Calculated properties

| Crystal | Symmetry | Case | Theory | Result |
|---|---|---|---|---|
| IrCo5 | Cmmm | -2% [100] uniaxial strain | DFT (PBEsol) | magnetic moment per atom 1.32 Bohr magnetons per atom |
| CoNi2Cu2 | R-3m | - | DFT (PBEsol) | a 2.471 Å; c 30.43 Å; mass density 9.391 g/cm3; mean distance to the closest neighbouring atom 2.449 Å; shortest Cu–neighbor distance in the first coordination shell 2.471 Å; longest center-to-vertex distance in the Cu coordination polyhedron 2.529 Å |